First-principles data

r2SCAN predicts that a Ga atom (bonded to 4 O; 2.29 Å from the defect) at an O vacancy (charge +2; the missing O was bonded to 2 Ga and 1 Zn; nearest metals Ga at 2.3 Å, Zn at 2.4 Å, Ga at 2.4 Å, Ga at 3.1 Å and In at 3.5 Å) in amorphous InGaZnO4 (remark: such values missed their lab check; a learned potential made the glass; the sign means little, as η is near 1) has a ⁷¹Ga quadrupole coupling constant (C_Q) of -21.1 MHz and a η (EFG) of 0.90.